Simulation summary

r²SCAN molecular dynamics predicts that the recoil ejection of NH4 from the surface of β-Si3N4(0001) with 6.0 NH2 and 6.0 NH per nm², then modified (added HCl: 2.7 per nm²) (kick along the outward normal to the group NH4 as a whole, which has no covalent bonds to the surface and whose N lies 1.01 Å below the highest atom, 1.50 nm² cell at 0 K, one trajectory after a recoil of 5.961 eV) has a magnetic moment summed over the atomic spheres of the NH4 at 6.75 fs of 0.00 μ_B, a magnetic moment summed over the atomic spheres of the NH4 at 13.7 fs of 0.00 μ_B, a magnetic moment summed over the atomic spheres of the NH4 at 20.83 fs of 0.00 μ_B, a magnetic moment summed over the atomic spheres of the NH4 at 28.29 fs of 0.00 μ_B and a magnetic moment summed over the atomic spheres of the NH4 at 35.23 fs of 0.00 μ_B.